Au$_{4}$AgIn (space group C2/m, no. 12) | r2SCAN meta-GGA | cell volume per atom 18.1 Å3/atom
La$_{4}$Se$_{3}$SCl$_{4}$ (space group Pm, no. 6) | HISS+SOC | cell volume per atom 24.8 Å3/atom
Zn6ZrO8 (space group Fm-3m) | MACE-MPA-0 (machine-learned potential) | cell volume per atom 11.3 Å3/atom
lead(IV) sulfide (PbS$_{2}$) (space group I4/mcm, no. 140) | ωB97X | cell volume per atom 24.6 Å3/atom